Calculated properties

We ran DFT-r2SCAN on the Ti-F pair (Ti on Ru's site and F off-centre on a vacant Ru site) in Ru (space group P63/mmc) (96-site supercell, 1.95 Å apart, on lattice sites 2.71 Å apart, sharing 4 host neighbours, F beside 4 Ru) and found that its shortest F-Ru distance is 2.39 Å and its displacement of F off the lattice site is 0.82 Å.